According to PBEsol, the (100) surface of MoRh4Pt4 in I4/mmm (12.2 Å film) has a surface energy γ of 2.7 J/m2.
At the HSE06 level, a (101) slab of tetragonal Sc5PtIn4 intermetallic in P4/mmm (9.6 Å thick film) (remark: doubtful: it includes the strain energy of another functional's geometry) shows a surface energy γ of 1.3 J/m2.
According to r2SCAN+rVV10, a (010) slab of orthorhombic Sc3RhCo2Ge3 (scandium rhodium cobalt germanide) in Amm2 (11.0 Å thick film) has a surface energy γ of 2.4 J/m2.
According to GAM, a (10-10) slab of trigonal Ga2AlAs3 (gallium aluminum arsenide) in P31m (6.0 Å thick film) (remark: doubtful: it includes the strain energy of another functional's geometry) has a surface energy γ of 0.5 J/m2.
According to HSE06, a (110) slab of monoclinic VNi5 intermetallic in C2/m (12.5 Å thick film) (remark: doubtful: it includes the strain energy of another functional's geometry) has a surface energy γ of 2.6 J/m2.
At the SevenNet-l3i5 (machine-learned potential) level, a (001) slab of Ruddlesden-Popper Sr2TiO4 in I4/mmm (12.5 Å thick film) shows a surface energy γ of 0.6 J/m2.
According to PET-MAD-S 1.6 (machine-learned potential), a (10-10) slab of hexagonal CsSnBi intermetallic in P63mc (7.9 Å thick film) has a surface energy γ of 0.4 J/m2.
According to r2SCAN+SOC, a (010) slab of monoclinic In5P2As2Sb in Cm (8.6 Å thick film) (remark: doubtful: it includes the strain energy of another functional's geometry) has a surface energy γ of 0.6 J/m2.
At the HSE06 level, a (100) slab of orthorhombic CsRbPdSe2 (cesium rubidium palladium selenide) in Imm2 (15.3 Å thick film) (remark: doubtful: it includes the strain energy of another functional's geometry) shows a surface energy γ of 0.6 J/m2.
At the vdW-DF-cx level, a (10-10) slab of hexagonal YSeF in P63/mmc (10.5 Å thick film) (remark: doubtful: it includes the strain energy of another functional's geometry) shows a surface energy γ of 1.1 J/m2.
According to optB88-vdW, a (110) slab of tetragonal Hf2TiRh3 intermetallic in P4/mmm (8.7 Å thick film) (remark: doubtful: it includes the strain energy of another functional's geometry) has a surface energy γ of 1.8 J/m2.
At the r2SCAN level, a (110) slab of tetragonal MgSc5Zn4 intermetallic in P4/mmm (9.3 Å thick film) shows a surface energy γ of 1.4 J/m2.
According to PBEsol, the (010) surface of Ba3Au3Ag2 in Cmcm (11.6 Å film) has a surface energy γ of 0.5 J/m2.
At the HSE06 level, a (100) slab of orthorhombic Ba3Ge4 (barium germanide) in Immm (4.2 Å thick film) (remark: doubtful: it includes the strain energy of another functional's geometry) shows a surface energy γ of 0.5 J/m2.
According to PBEsol, a (10-11) slab of trigonal Ni2H (nickel hydride) in P-3m1 (9.6 Å thick film) has a surface energy γ of 2.0 J/m2.
According to r2SCAN, the (001) surface of CaIn3Bi2 in C2/c (17.9 Å film) (remark: doubtful: the cells may differ in a second way, such as a distortion that only some of them made, so their differences needn't come from the stated change) has a surface energy γ of 0.4 J/m2.
According to EAM (force field), a (100) slab of tetragonal WCo2Pt intermetallic in I-4m2 (9.1 Å thick film) has a surface energy γ of 2.4 J/m2.
At the PBEsol level, a (110) slab of tetragonal BaAg2Sb2 (barium silver antimonide) in P4/nmm (9.5 Å thick film) shows a surface energy γ of 0.7 J/m2.
At the HSE06 level, a (110) slab of tetragonal MoRh4 intermetallic in I4/m (12.8 Å thick film) (remark: doubtful: it includes the strain energy of another functional's geometry) shows a surface energy γ of 2.6 J/m2.
According to optB88-vdW, a (100) slab of tetragonal Ba2TiSe4 (barium titanium selenide) in I4/mmm (4.9 Å thick film) (remark: doubtful: it includes the strain energy of another functional's geometry) has a surface energy γ of 0.4 J/m2.
At the HSE06 level, a (110) slab of tetragonal Zr2TaFe intermetallic in P4mm (10.9 Å thick film) (remark: doubtful: it includes the strain energy of another functional's geometry) shows a surface energy γ of 1.8 J/m2.
According to PET-OMAD-S (machine-learned potential), a (11-20) slab of rhombohedral NaLuSe2 (sodium lutetium selenide) in R-3m (8.0 Å thick film) has a surface energy γ of 0.6 J/m2.
At the PBEsol level, a (001) slab of tetragonal SrAgBi intermetallic in P4/nmm (7.5 Å thick film) shows a surface energy γ of 0.3 J/m2.
At the HSE06 level, the (0001) surface of RhCu2 in P-3m1 (12.5 Å film) (remark: doubtful: it includes the strain energy of another functional's geometry) shows a surface energy γ of 1.5 J/m2.